DFT results

Q: What does harmonic transition-state theory on optB88-vdW//rev-vdW-DF2 give for the reaction SiH2Cl* → SiHCl* + H* on Ni(111) (remark: the same calculation in rev-vdW-DF2 missed its lab check on barriers)?
A: The log10 kf(200 °C) in s⁻¹ is 11.9, the log10 kf(300 °C) in s⁻¹ is 12.1, the log10 kf(400 °C) in s⁻¹ is 12.3 and the log10(k_rev/s⁻¹) at 300 °C, per site at unit coverages is 10.8.

Q: What does rev-vdW-DF2 give for CH3CH2C(ads) → CH3CHC(ads) + H(ads) on hexagonal MoSi2(10-11) (Si termination) (remark: not checked against measurements)?
A: The reaction energy with each species adsorbed separately is -0.18 eV.

Q: What does LAK on r²SCAN geometries give for an O atom (bonded to 3 In and 1 Ga; 2.66 Å from the defect) at an O vacancy (charge +2; the missing O was bonded to 1 In and 2 Ga; nearest metals Ga at 2.1 Å, In at 2.4 Å, Ga at 2.6 Å, In at 3.3 Å and In at 3.3 Å) in amorphous In-Ga oxide (In:Ga = 2:1) (remark: such values missed their lab check; a learned potential made the glass)?
A: The electric quadrupole coupling constant C_Q of the O-17 nucleus is -2.49 MHz.

Q: What does r²SCAN+rVV10 give for Sc-doped wurtzite AlN with Sc on 33.3% of cation sites (zero stress, one Al32Sc16N48 special quasirandom structure (SQS))?
A: The unit-cell dimension a is 3.262 Å and the c-axis lattice constant is 4.996 Å.

Task: estimate the rev-vdW-DF2 result for Cu2 adsorbed on NH2-terminated α-cristobalite SiO2(101) with 4.9 groups per nm² (most favorable adsorption geometry found, cluster unreacted with the surface) (remark: the same calculation in r2SCAN+rVV10 missed its lab check; may include a change of the surface itself; the surface is metastable, as it has a lower form).
Answer: energy released per atom when isolated adatoms aggregate into the cluster (positive if exothermic) 1.03 eV, binding energy of one atom to the rest of the adsorbed cluster, relative to an isolated adatom (positive if bound) 2.06 eV, excess energy per atom relative to the bulk metal 1.79 eV and binding energy per atom relative to free atoms (positive = bound) 1.81 eV

Q: What does CCSD(T)//ωB97X-D3(BJ) give for the gas-phase dissociative ionization e⁻ + YHCl2 → YHCl + Cl⁺ + 2 e⁻ (remark: not checked against measurements)?
A: The thermochemical reaction threshold ΔE(0 K) is 18.29 eV.

Task: estimate the TASK on r²SCAN geometries result for InGaZnO4 (R3m) containing 3.1×10²¹ cm⁻³ of Zr_Zn defects (25% of Zn sites) (layered Ga/Zn ordering, periodically repeated neutral impurities, r2SCAN lattice of the pure host crystal, spin-orbit coupling not included) (remark: not checked against measurements; the Fermi level is uncertain).
Answer: EF − EC 2.464 eV

Task: estimate the RPBE//rev-vdW-DF2 result for Ru adatom bearing a cyclic CCHCHCHCHCH ligand on Ru(0001) (remark: the same calculation in rev-vdW-DF2 missed its lab check).
Answer: formation energy w.r.t. Ru(s) + CH4(g) + H2(g) 8.31 eV

Task: estimate the RPBE + defect scattering theory result for the point defect Ar_Cu in Cu in Fm-3m, no. 225.
Answer: residual resistivity per atomic percent in the dilute limit 6.37 μΩ cm per at.%

Task: estimate the rev-vdW-DF2 on r²SCAN+rVV10 geometries result for an isolated Mg atom on unsupported graphene with a tetravacancy centred on one C site, its three neighbours also missing (remark: the same calculation in r2SCAN+rVV10 missed its lab check).
Answer: binding strength at the deepest site, measured from the isolated atom (positive if bound) 0.86 eV, transition-state energy for penetration relative to the free atom -0.83 eV, energy change from an adatom on the pristine sheet to the most stable site -0.70 eV and saddle-point energy for permeation through the sheet, relative to an adatom on the pristine sheet -0.68 eV

Q: What does RPBE + dilute-defect thermodynamics give for Si2 Ti1 in Fddd, no. 70 (off-stoichiometric, +0.2 at.% Ti, cell setting with c > b > a) (remark: the same calculation in r2SCAN missed its lab check on diffusion in compounds; a lower path may exist)?
A: The effective activation energy for divacancy-mediated diffusion along the a axis at 300 °C (formation + migration) is 6.38 eV.

Task: estimate the optB88-vdW//rev-vdW-DF2 result for SiFCH₃* → SiCH₃* + F* on Mo(110) (remark: not checked against measurements).
Answer: reaction energy with each species adsorbed separately -0.58 eV